Computed values

[LAK on r²SCAN geometries] monoclinic β-Ga2O3 (C2/m) with 4.17% of the Ga atoms replaced by Te (1.6×10²¹ cm⁻³), ordered array of neutral impurities, 6 nearest-neighbor O, pure host's r2SCAN lattice, local symmetry Cs, spin-orbit coupling neglected (remark: not checked against measurements; another form is close in energy, and other methods may prefer it): theoretical centroid of the second-lowest majority-spin impurity band in the band gap, measured from the valence band maximum = 3.25 eV, theoretical E_min − E_VBM of the second-lowest majority-spin impurity band in the gap = 3.09 eV, theoretical top of the second-lowest majority-spin impurity band in the band gap, measured from the valence-band maximum = 3.34 eV, filling of the second-lowest majority-spin impurity band in the gap = 100 %, fraction on the tellurium atom of the second-lowest majority-spin impurity band in the gap = 52 %, percentage of the second-lowest-energy majority-spin dopant-induced gap band residing on atoms next to tellurium = 32 %
[LAK on r²SCAN geometries] monoclinic β-Ga2O3 (C2/m) with 4.17% of the Ga atoms replaced by Se (1.6×10²¹ cm⁻³), ordered array of neutral impurities, 4 nearest-neighbor O, pure host's r2SCAN lattice, local symmetry Cs, spin-orbit coupling neglected (remark: not checked against measurements; another form is close in energy, and other methods may prefer it): theoretical centroid of the second-lowest majority-spin impurity band in the band gap, measured from the valence band maximum = 1.76 eV, theoretical E_min − E_VBM of the second-lowest majority-spin impurity band in the gap = 1.72 eV, theoretical top of the second-lowest majority-spin impurity band in the band gap, measured from the valence-band maximum = 1.79 eV, filling of the second-lowest majority-spin impurity band in the gap = 100 %, fraction on the selenium atom of the second-lowest majority-spin impurity band in the gap = 45 %, percentage of the second-lowest-energy majority-spin dopant-induced gap band residing on atoms next to selenium = 40 %